At the hybrid DFT (HSE06) level, CuMn2Ge2 (space group Pmma) shows a density of states within about 0.4 eV of the Fermi level of 0.354 states/eV per atom, a spin polarisation near the Fermi level of -20.29 % and a largest spin moment on one atom of 3.700 μB.